cubic zirconium oxysulfide
functional: MACE-MPA-0 (machine-learned potential)
E_form: -2.6 eV per atom

Mn2RuPtP2 (Pmn2_1, no. 31)
functional: optB88-vdW
remark: doubtful: it includes the strain energy of another functional's geometry
E_form: -0.4 eV per atom

CrN (P63mc)
functional: r2SCAN
remark: doubtful: it includes the strain energy of another functional's geometry
E_form: -0.5 eV per atom
observed: CrN (Fm-3m): formation enthalpy -29.8 kcal/mol, or -0.646 eV/atom (298 K)

boron nitride (P-6m2, no. 187)
functional: r2SCAN
remark: doubtful: it includes the strain energy of another functional's geometry
E_form: 1.4 eV per atom
observed: BN (hexagonal, P63/mmc): formation enthalpy -254.4 kJ/mol (298 K)

CaHgGeSb2 (P-6m2, no. 187)
functional: PBEsol
E_form: -0.2 eV per atom

MgAg2SiTe4 (I-4, no. 82)
functional: MACE-MPA-0 (machine-learned potential)
E_form: -0.3 eV per atom

ErFe4C4 (P4_2/nmc, no. 137)
functional: PBE
E_form: 0.1 eV per atom

AgBiSbI (R3m)
functional: MACE-MPA-0+D3(BJ) (machine-learned potential)
E_form: -0.2 eV per atom

LaCo2Ga2 (P4/nmm, no. 129)
functional: PBE
E_form: -0.4 eV per atom

Cu2AlGaO4 (P-3m1, no. 164)
functional: PBE
E_form: -1.7 eV per atom

Ru3Nb3CN5 (P4mm, no. 99)
functional: AM05
remark: doubtful: it includes the strain energy of another functional's geometry
E_form: -0.4 eV per atom

SiGe (Pm, no. 6)
functional: PET-OMAD-S (machine-learned potential)
E_form: 0.0 eV per atom

FeCoGa2 (P21)
functional: PBEsol
E_form: -0.2 eV per atom

tin monoxide (Pmn2_1, no. 31)
functional: MACE-MPA-0 (machine-learned potential)
remark: doubtful: it includes the strain energy of another functional's geometry
E_form: -1.3 eV per atom
observed: SnO (P4/nmm): formation enthalpy -68.4 kcal/mol (single crystal, 298 K)

Sr2PbMnO6 (P-3m1, no. 164)
functional: PBEsol
remark: not the ground state
E_form: -1.9 eV per atom

cubic strontium stannate (Pm-3m, no. 221)
functional: r2SCAN
E_form: -2.5 eV per atom